Computed values

diffusion of N toward the bulk at the stepped Rh(211) surface, 5.6 at./nm² of adsorbed N (4 per simulation cell), surface-to-subsurface migration of the weakest-bound atom between its most stable sites, final depth up to 2.15 Å, others as surface spectators by rev-vdW-DF2 (remark: not checked against measurements; metastable, as a structure with two adatoms bonded lies lower) → overall activation energy (no ZPE) 1.04 eV, ZPE correction to the activation energy 0.02 eV, frequency prefactor evaluated at 300 °C 3.5e+12 s⁻¹
amorphous Ta2O5 with 4.7 OH groups per square nanometer, reaction O-H* + Ti(OiPr)4 → O-Ti(OiPr)3* + iPrOH (first ligand exchange), 1.27 nm² simulation cell by ωB97M-V//r²SCAN+rVV10 (remark: r2SCAN+rVV10 missed its lab check on barriers; one patch of a glass that a learned potential made; the path ends above the lowest product, and the step's own rise may be far lower) → effective energy barrier including the desorption step (largest climb from any state to any later state) 1.25 eV
C migration toward the Sc-terminated (010) face of ScSi from below, with c < a < b, 1.7 carbon atoms per square nanometre, from its most favourable site no deeper than 2.15 Å to its most favourable site on the surface by rev-vdW-DF2 (remark: not checked against measurements; a host atom moved far off its site; run without spin, though it may be magnetic) → overall activation energy (no ZPE) 1.33 eV, ZPE correction to the activation energy 0.01 eV, frequency prefactor evaluated at 300 °C 3.8e+12 s⁻¹
adsorbate-free amorphous HfO2, etch step *Hf + *OH + HF(g) → *Hf-F + H2O(g) (HF turning OH into H2O; once the site has reacted with 1 HF), in-plane supercell area: 1.19 nm2 by HSE06-D3(BJ)//r²SCAN+rVV10 (remark: not checked against measurements; a higher saddle may lie on the way; one patch of a glass that a learned potential made) → overall activation barrier including product desorption (maximum energy increase from any state to a subsequent one) 0.51 eV
F-covered α-cristobalite SiO2(101), 4.9 F per nm², ligand transfer F* + Htfac → tfac* + HF (tfac = trifluoroacetylacetonate), which hands tfac to a top Si atom (originally bonded to 3 O and 1 F), in-plane supercell area: 1.63 nm2 by HSE06-D3(BJ)//r²SCAN+rVV10 (remark: r2SCAN+rVV10 missed its lab check on barriers; the product has a lower form) → overall activation barrier including product desorption (maximum energy increase from any state to a subsequent one) 1.41 eV
H diffusion toward the bulk at the Mo(110) surface, 10.7 at./nm² of adsorbed H (6 per simulation cell), surface-to-subsurface migration of the weakest-bound atom between its most stable sites, final depth up to 2.15 Å, others as surface spectators by r²SCAN+rVV10 on rescaled rev-vdW-DF2 geometries (remark: not checked against measurements; the saddle leads to a state with another adatom moved) → overall activation energy (no ZPE) 1.15 eV
fluorinated (111) surface of cubic bixbyite In2O3, 3.4 F atoms/nm², ligand transfer F* + SiCl2(CH3)2 → Cl* + SiFCl(CH3)2, which hands Cl to a top In atom (originally bonded to 3 O and 3 F), in-plane supercell area: 1.78 nm2 by ωB97M-V//r²SCAN+rVV10 (remark: r2SCAN+rVV10 missed its lab check on barriers; a more strongly bound state lies off this path; the reagent may bind far more strongly at the surface's O) → overall activation barrier including product desorption (maximum energy increase from any state to a subsequent one) 0.76 eV
hydroxylated wurtzite ZnO(0001) surface with a bridging OH density of 5.6 nm⁻², reaction O-GaCl2* + H2O → O-GaCl(OH)* + HCl (co-reactant's ligand exchange; following O-H* + GaCl3 → O-GaCl2* + HCl; the grafted Ga is bonded to one O and one OH of the surface), 1.08 nm² simulation cell by ωB97M-V//r²SCAN+rVV10 (remark: r2SCAN+rVV10 missed its lab check on barriers; the barrier may be largely the molecule's release from another site; the path ends above the lowest product, and the step's own rise may be far lower; the polar slab has an unscreened field; the products lie above the transition state; the reference surface relaxed to a lower form; the saddle covers only part of the step) → effective energy barrier including the desorption step (largest climb from any state to any later state) 3.09 eV
2×1-reconstructed Si(100) with each dimer atom terminated by one H, reaction Si-H* + Fe(iPr-amd)2 → Si-Fe(iPr-amd)* + HiPr-amd (ligand exchange on a hydrogen-ended surface; iPr-amd = N,N'-diisopropylacetamidinato), 1.18 nm² simulation cell by HSE06-D3(BJ)//r²SCAN+rVV10 (remark: not checked against measurements) → effective energy barrier including the desorption step (largest climb from any state to any later state) 1.59 eV
F-terminated α-Al2O3(0001) (15.3 F/nm²), ligand transfer F* + Si(CH3)3(OCH3) → OCH3* + SiF(CH3)3, which hands OCH3 to a top Al atom (originally bonded to 3 O and 3 F), in-plane supercell area: 1.37 nm2 by r²SCAN+rVV10 (remark: this method missed its lab check on barriers; a surface atom is also pulled from its site; the product has a lower form) → overall activation barrier including product desorption (maximum energy increase from any state to a subsequent one) 2.97 eV
otherwise clean GaN(11-20), reaction H2O(g) + C2H5* → OH* + C2H6(g) (exchange with a surface group; the molecule's H atom bonds to the surface group's C atom, and the rest of the molecule stays on the surface) at a surface Ga atom, a neighbouring N bears H, 1.14 nm² cell by HSE06-D3(BJ)//r²SCAN+rVV10 (remark: not checked against measurements; the path ends above the lowest product, and the step's own rise may be far lower) → effective energy barrier including the desorption step (largest climb from any state to any later state) 1.43 eV
fluorine ingress at the Ni/Si-terminated (111) face of NiSi, axes b < a < c, 1.3 F atoms/nm², from its most stable site on the surface to that up to 2.15 Å deep by BEEF-vdW on rescaled rev-vdW-DF2 geometries (remark: not checked against measurements; a whole plane shifted sideways, so it may depend on the slab's size; the saddle leads to a state with a displaced host atom) → overall activation energy (no ZPE) 3.56 eV